r2SCAN+rVV10 predicts that Ge(110), each top Ge atom capped by one H, after adsorption of 2.9 H nm⁻² (surface area of 1.36 nm² per cell) (remark: a rebuilt layer, which a real surface needn't reach) has a mean length of the intact back bonds to Ge before the modification (surface Ge bonded to 1 H of the added atoms) of 2.441 Å and a mean length of the intact back bonds to Ge after the modification (surface Ge bonded to 1 H of the added atoms) of 2.437 Å.